First-principles data

rhombohedral Ca₂Pt₃Zn (R3̄m), point defect Oᵢ⁰, 24 atoms/cell by SOGGA11 → D(E) averaged from about 0.4 eV below to about 0.4 eV above EF 0.358 states/eV per atom
tetragonal Al₂LaY (P4/mmm), point defect In_Al, 1-in-16 replacement by HISS → D(E) averaged from about 0.4 eV below to about 0.4 eV above EF 0.347 states/eV per atom
tetragonal CrPd₆Pt (P4/mmm), point defect Ga_Pt, 1-in-4 replacement by HSE → D(E) averaged from about 0.4 eV below to about 0.4 eV above EF 0.630 states/eV per atom, spin polarisation of the electronic states near the Fermi level 49.86 %, largest on-site spin moment 3.705 μ_B
CaCu4In (F-43m), neutral Ca vacancy, 24-atom cell by HSE → D(E) averaged from about 0.4 eV below to about 0.4 eV above EF 0.376 states/eV per atom
NbMoSe4, sheet by r²SCAN → D(E) averaged from about 0.4 eV below to about 0.4 eV above EF 0.509 states/eV per atom
monoclinic Hf₄Se₉SnTe (Cm), point defect Vac_Hf⁰ (site 3 of 4), 30 atoms/cell by rVV10 → D(E) averaged from about 0.4 eV below to about 0.4 eV above EF 0.352 states/eV per atom
monoclinic Co₈Ni₄PdPt (Pm) by GGA-PBEsol → D(E) averaged from about 0.4 eV below to about 0.4 eV above EF 1.173 states/eV per atom, spin polarisation of the electronic states near the Fermi level -66.27 %, largest on-site spin moment 1.770 μ_B, Co₄PtNi₂–Co₄PdNi₂ mixing energy (R3m endmembers as reference) -2.019 meV atom⁻¹
tetragonal EuGe₂Zn₂ (I4/mmm) by PBEsol+D3(BJ)+U → D(E) averaged from about 0.4 eV below to about 0.4 eV above EF 0.332 states/eV per atom, spin polarisation of the electronic states near the Fermi level 9.43 %, largest on-site spin moment 6.733 μ_B
tetragonal CaMg₄Sn₃ (P4/mmm), point defect Cd_Mg, 12.5% Cd doping by r2SCAN+SOC → D(E) averaged from about 0.4 eV below to about 0.4 eV above EF 0.205 states/eV per atom
Nb2Mo2S7Se (Pm), neutral S vacancy (site 6 of 7), 24-atom cell by rVV10 → D(E) averaged from about 0.4 eV below to about 0.4 eV above EF 0.534 states/eV per atom
monoclinic Si₂Sn₃ (Cm), point defect Al_Si (next to 1 Si and 3 Sn), 1-in-12 replacement by r²SCAN → D(E) averaged from about 0.4 eV below to about 0.4 eV above EF 0.138 states/eV per atom
trigonal Co₂Ga₃RuSc₃ (P31m) by r2SCAN+rVV10 → D(E) averaged from about 0.4 eV below to about 0.4 eV above EF 0.733 states/eV per atom, spin polarisation of the electronic states near the Fermi level -20.58 %, largest on-site spin moment 1.075 μ_B
rock-salt HfN (Fm3̄m) by HSE → D(E) averaged from about 0.4 eV below to about 0.4 eV above EF 0.257 states/eV per atom
orthorhombic Hf₂MoSi₂Ta (Pmc2₁), point defect Vac_Ta⁰, 24 atoms/cell by r2SCAN+SOC → D(E) averaged from about 0.4 eV below to about 0.4 eV above EF 0.389 states/eV per atom
cubic NbV₄Zr (F4̄3m), point defect Hf_Zr, 1-in-4 replacement by HSE → D(E) averaged from about 0.4 eV below to about 0.4 eV above EF 1.224 states/eV per atom
tetragonal AlCLaY₂ (P4/mmm), point defect Vac_La⁰, 40 atoms/cell by HSE → D(E) averaged from about 0.4 eV below to about 0.4 eV above EF 0.511 states/eV per atom
Cu7GaAl4 (P-1) by r²SCAN → D(E) averaged from about 0.4 eV below to about 0.4 eV above EF 0.213 states/eV per atom
rhombohedral CuRh₃Y₂ (R3̄m), point defect Vac_Cu⁰, 24 atoms/cell by GGA-PBEsol → D(E) averaged from about 0.4 eV below to about 0.4 eV above EF 0.823 states/eV per atom
B2 InRh, point defect Sn_In, 1-in-16 replacement by GGA-PBEsol → D(E) averaged from about 0.4 eV below to about 0.4 eV above EF 0.536 states/eV per atom
Hf2Zr2O (P4/mmm), neutral Hf vacancy (14-fold site), 40-atom cell by rev-vdW-DF2 → D(E) averaged from about 0.4 eV below to about 0.4 eV above EF 0.832 states/eV per atom
Mg4Pt5Cu (P4/mmm), neutral Mg vacancy (site 1 of 2), 40-atom cell by SOGGA (remark: doubtful) → D(E) averaged from about 0.4 eV below to about 0.4 eV above EF 0.306 states/eV per atom
hexagonal Pt₃Ti₅ (P6₃/mcm), point defect Pt_Ti⁰ (15-fold site), 32 atoms/cell by rVV10 → D(E) averaged from about 0.4 eV below to about 0.4 eV above EF 1.175 states/eV per atom
monoclinic B₄Ba₂Pd₅ (C2/m), point defect S_B (9-fold site), 1-in-12 replacement by GGA-PBEsol → D(E) averaged from about 0.4 eV below to about 0.4 eV above EF 0.304 states/eV per atom
D019 WIr3 (P63/mmc) by vdW-DF2 → D(E) averaged from about 0.4 eV below to about 0.4 eV above EF 0.711 states/eV per atom